DFT results

1. Rh(111) with no preadsorbed species, band of the Mo-O stretch of O bonded to Mo (one mode per cell) at the reacting site after the step MoO2Cl* → MoO2* + Cl* (earlier: MoO2Cl2 dissociates at its bond to Cl), 1.0 nm² surface cell: PBEsol (remark: the product may have lower forms) mean length of the stretching bonds 1.698 Å
2. α-cristobalite SiO₂(101) surface with 4.9 single silanol groups per nm², band of the Hf-Cl stretch of Cl bonded to Hf (one mode per cell) at the reacting site after the step Zr-O-H* + HfCl4 → Zr-O-HfCl3* + HCl (earlier: ZrCl4 binds at O-H and loses Cl as HCl, then H2O replaces the grafted group's Cl with OH, releasing HCl (three times)), 1.6 nm² surface cell: PBEsol (remark: not checked against measurements; the product may have lower forms; less sure, as it couples to atoms that were held) infrared intensity (per cell, field normal to the surface) 0.6 km/mol
3. fourth transition state in the aqueous cleavage of the In-O bond of In(OH)2(H2O)-OSi(OH)3 (a cluster model of a silicate of In) by H2O2 (keeping its O-O bond), 3 further explicit waters, etchant at 1 mol/L, a path on which the metal first binds the new group; at this point: In-O breaks: ωB97M-V/SMD//B3LYP-D4 (remark: a structure keeps a stray imaginary mode) In-O Wiberg bond order (bond to the leaving group) 0.05, intrinsic atomic orbital charge on the central In 1.58 e, intrinsic atomic orbital charge on the leaving O -0.93 e
4. decomposition of adsorbed Al(CH₃CH(CH₂)CH₃)(Me-amd) to adsorbed Al(Me-amd) and adsorbed CH₃CH(CH₂)CH₃ on the Al/Ru-terminated (110) surface of RuAl, Me-amd: N,N'-dimethylacetamidinate: r2SCAN+rVV10//rev-vdW-DF2 (remark: this method puts whole depositions too far uphill; the slab's lower magnetic state isn't used) reaction energy (each species adsorbed separately) -0.17 eV
5. Ga vacancy containing 3 extra H near the interface of an amorphous SiO₂ film on amorphous InGaZnO₄, a-InGaZnO₄ side of interface 1, d = 2.6 Å: HISS (remark: one site in one model; includes a wider rearrangement of the stack; not checked against measurements) binding energy (positive if bound) relative to 3 free H atoms (charge +1 before and after) 13.04 eV, binding energy (positive if bound) relative to 3 free H atoms (charge 0 before and after) 14.94 eV, binding energy (positive if bound) relative to 3 free H atoms (Fermi level at mid-gap of amorphous InGaZnO4) 14.21 eV, binding energy (positive if bound) relative to 3 free H atoms (Fermi level at the CBM of amorphous InGaZnO4) 9.65 eV
6. protolytic elimination of HI from MoI₄ + HCl to form MoClI₃ in the gas phase: PW6B95-D3(BJ)//ωB97X-D3(BJ) (remark: the same calculation in ωB97M-V missed its lab check on activation energies; part of the path wasn't followed, so the barrier may be higher) activation enthalpy at 298 K (from separated reactants, triplet path) 42.6 kJ/mol
7. Ge–H bond of GeH(SiH₃)₂–H, a SiGe cluster model, cleaved by F⁻ with NH₄⁺ in water, 1 M pre-complexed etchant, +3 explicit H2O, direct reaction, no adduct formed: ωB97M-V/SMD//B3LYP-D4 (remark: this method missed its lab check) electronic energy of the reactant complex relative to the separated reactants -24.2 kJ/mol, electronic energy of the transition state relative to the separated reactants (Ge-F forms, Ge-N forms, Ge-H breaks and H transfer) 105.1 kJ/mol, electronic energy of the product complex relative to the separated reactants 17.3 kJ/mol
8. bare (0001)-oriented cobalt surface, C atom (in C2H6Al; bonded to 3 H and Al; C-Al 1.95 Å) of the adsorbed product of the step AlHMe2 → AlMe2* + H*, 1.19 nm⁻² coverage: r2SCAN ΔSCF on r2SCAN+rVV10 geometries (remark: its lab check passed, but had no case like this; the product may have lower forms) core-level C 1s binding energy (from the Fermi level, calibrated to one measured line) 283.20 eV
9. parallel bilayer WSi₂N₄, stacking halfway between AbBcBbA BcCaCcB and AbBcBbA CaAbAaC (sites lettered from the bottom, anions in capitals), biaxial strain of -2%, stacking sequence read from the bottom up, capital letters denote anions: optB86b-vdW (remark: not checked against measurements) energy relative to AbBcBbA BcCaCcB stacking 9.99 meV per unit cell, interlayer spacing between the facing atomic planes 3.066 Å
10. amorphous In-Ga oxide (In:Ga = 3:1), In atom (bonded to 6 O at 2.07 to 2.50 Å), defect-free, quenched sample 7: LAK on r2SCAN geometries (remark: such values missed their lab check, which had only other elements; a learned potential made the glass) quadrupole coupling C_Q of ¹¹⁵In 252 MHz
11. additional rhodium atom in the amorphous Ge₂As₃Se₅ matrix, in charge state +2, EF = (E_VBM + E_CBM)/2, averaged over the most favourable site per cell: r2SCAN+rVV10 on r2SCAN geometries (remark: not checked against measurements; a learned potential made the glass; the guest binds to a flaw of the glass in some cells; charge or spin leaves the guest in some cells; an electronic state is unsure; the glass settled further in some cells) solution energy (against bulk Rh) 0.73 eV, solution energy (against a free Rh atom) -5.06 eV
12. Ge monovacancy in the vicinity of the Si₀.₇₅Ge₀.₂₅(110)/SiO₂ interface with Si₀.₇₅Ge₀.₂₅ epitaxially strained to Si, 4.6 Å into the Si0.75Ge0.25 from interface 2, at a site bonded to 4 Si, Fermi level at the VBM of Si0.75Ge0.25, against Ge: HSE06 (remark: one site in one model; a nearby site is lower; a lower state of another sort isn't counted; not checked against measurements) formation energy (charge 0) 3.64 eV